DFT results

Compound, Symmetry, Theory, Remark, Energy of formation [eV/atom]
Ga3PAs2, P-3m1, PET-OMat-S (machine-learned potential), -, -0.02
Co4RuNb, F-43m, rMS-RPBEl, -, -0.11
Ti6NbWFe4, I4/mmm, DFT (LDA), doubtful: it includes the strain energy of another functional's geometry, -0.31
Re5Mo3, P4/mmm, PET-OMat-S (machine-learned potential), -, 0.16
RhZrLiSi, F-43m, WC, -, -0.82
Pt2In3, P-3m1, PET-OMat-S (machine-learned potential), -, -0.47
Mg2Cd2S2SeTe, Amm2, DFT (PBEsol), -, -0.85
Eu4GeSTe4, I4mm, DFT (r2SCAN), -, -1.60
BaAlGeF, P4/nmm, SCAN, doubtful: it includes the strain energy of another functional's geometry, -1.90
C2H10N2S5, P2_12_12, rVV10, -, -0.20
InPdZrLi, P4/nmm, DFT (r2SCAN), -, -0.45
SnMo2Ge, R3m, PET-OMat-S (machine-learned potential), -, 0.27
PtMn3, Pm-3m, RPA@PBEsol, not the ground state; doubtful: it includes the strain energy of another functional's geometry, -0.09
AlAg6Li, P4/mmm, DFT (PBEsol), -, -0.13
V2In, Cmcm, DFT (r2SCAN), "doubtful: the cells may differ in a second way, such as a distortion that only some of them made, so their differences needn't come from the stated change", 0.10
Nb5Ti2, R-3m, MACE-MPA-0 (machine-learned potential), -, 0.01
Rh2Pt7, Fmmm, hybrid DFT (HSE06), -, 0.00
Cu3Ag2, R-3m, hybrid DFT (HSE06), -, 0.09
Cd3Se2Te, P2/m, PET-OMAD-S (machine-learned potential), -, -0.38
Bi3ScSb2Te9, P3m1, rev-vdW-DF2, -, -0.35
BaLi4Se3, Cmcm, MACE-MPA-0 (machine-learned potential), -, -1.44
ZnAg4Sr, P-6m2, rMS-RPBEl, -, -0.20
Ir7Ni2CoFe2, Cmm2, hybrid DFT (HSE06), doubtful, -0.08
Ni12CoFe3, P4/mmm, DFT (r2SCAN), -, -0.09